We ran r2SCAN+rVV10 on a free-standing HfO₂ slab (parent phase: polar orthorhombic Pca21, orientation: (001), cation layers: 6) (biaxially strained by -1.5%, positive and negative faces capped with OH⁻ and H⁺ respectively, 1 of each per 25 Å² cell, polar axis [001]) (remark: not checked against measurements; sensitive to the arrangement of H) and found that its E_vac(P+ face) − E_vac(P− face) is -0.36 eV.
When a free-standing (111) film of 4 cation layers cut from polar orthorhombic (Pca21) ZrO2 (polar axis c, with 1 × (OH⁻ added on the positive face and H⁺ added on the negative face) per 46 Å² cell) is calculated with r2SCAN+rVV10 (remark: not checked against measurements; sensitive to the arrangement of H), the E_vac(P+ face) − E_vac(P− face) is 0.34 eV and the ionisation energy change ΔIE from the bare film (bulk band-edge reference, two-face average) is -0.73 eV.
We ran r2SCAN on r2SCAN+rVV10 geometries on a free-standing Hf₀.₅Zr₀.₅O₂ slab (parent phase: polar orthorhombic Pca21, orientation: (001), cation layers: 8) (polar axis: c, cation order: alternating Hf/Zr planes, H₂O uptake per face: 2 per 26 Å² cell, face labels: by as-cut polarization) (remark: not checked against measurements; the film left that phase as it relaxed, and what it became depends on the search; sensitive to the arrangement of H) and found that its E_vac(P+ face) − E_vac(P− face) is 0.00 eV.